r2SCAN, against HSE06's band edges run on ZnBeTe2 in Pmc21, H at an interstitial site (H_{i}) finished: donor ionisation energy (E_C − E_D) = 1.86 eV, acceptor ionisation energy (E_A − E_V) = 0.60 eV, depth of the deepest CTL from the closest band edge = 0.60 eV, formation energy of H_i⁺ at the VBM = 1.48 eV
r²SCAN run on CoNi3As8(10-11) surface in R-3, treated as non-magnetic finished: surface energy = 0.94 J/m^2
r2SCAN+rVV10 run on CsSc13Hf2Se12S12 in P2/m finished: density = 3.73 g/cm3, cohesive energy = 5.44 eV/atom
the study of a defect (r2SCAN+rVV10, against HSE06's band edges) run on HfOS in P4/nmm, interstitial H finished: defect formation energy E_f (E_F at midgap, most favorable chemical potentials) = 2.11 eV
an optimally tuned hybrid with spin-orbit coupling run on PbBe4TiO7 in P63mc finished: calculated bandgap energy = 4.63 eV
r²SCAN run on Ni11Ir2B12 in C2/m finished: net magnetic moment μ = 0.00 μB/atom
HSEsol run on YAgBr4 in Cmmm finished: calculated minimum direct energy gap = 3.30 eV, density = 4.58 g/cm3, energy above the convex hull of competing phases = 33 meV per atom
r2SCAN+rVV10 run on TlV3O8 in P21/m finished: net magnetic moment μ = 0.00 μB/atom
r2SCAN+U run on manganese(II) phosphate(1 0 0) surface in P21/c finished: VBM depth below vacuum = 6.71 eV
r²SCAN run on RePd2 in P-3m1 finished: elastic shear modulus = 95 GPa, elastic modulus = 252 GPa
r2SCAN+rVV10 run on Sc25Te36 in C2/m finished: elastic shear modulus = 25 GPa, elastic modulus = 62 GPa
r²SCAN run on Ti4Au4C3 in P-6m2 finished: net magnetic moment μ = 0.00 μB/atom
r2SCAN+rVV10 run on CdIn10GeTe12Se6 in P1 finished: bulk modulus = 24 GPa
r2SCAN+rVV10 run on CsTh2As3 in P63/mmc finished: bulk modulus = 51 GPa
r2SCAN+rVV10 run on Cs4TeO5 in I4, (110) surface finished: VBM depth below vacuum = 2.74 eV
r²SCAN run on Y2BiScS6 in Ibca finished: density = 4.13 g/cm3, energy above the convex hull of competing phases = 33 meV per atom, cohesive energy = 5.06 eV/atom
r²SCAN run on Hf24ZrSi7O64 in P-42m finished: ΔE_f = -3.61 eV/atom
r²SCAN run on Hf2MnIr in Fm-3m finished: cell volume per atom = 16.5 Å3/atom
vdW-DF-cx run on Y3O3SeCl in R-3m finished: density = 5.01 g/cm3, energy above the convex hull of competing phases = 2 meV per atom
r2SCAN+rVV10 run on BaAgZnAlTe4 in I-4, (100) surface finished: VBM depth below vacuum = 5.54 eV
r2SCAN+U with independent particles and HSE06's gap, at long wavelengths run on Y8WMo7O24 in P1, gap: HSE06, wavelength: 589, thickness: 500 finished: n(0) (IPA) = 2.30, zero-frequency birefringence at the independent-particle level = 0.089
r²SCAN run on CsSc4Ir12Zn2Ge2 in I4/mmm finished: density = 13.21 g/cm3, energy above the convex hull of competing phases = 87 meV per atom, cohesive energy = 5.93 eV/atom, Fermi-level density of states = 0.52 per eV per atom
r²SCAN run on CaCrB4 in Cmmm finished: elastic shear modulus = 172 GPa, elastic modulus = 382 GPa
r2SCAN+D3 run on Hf18Te17 in P4mm finished: bulk modulus = 49 GPa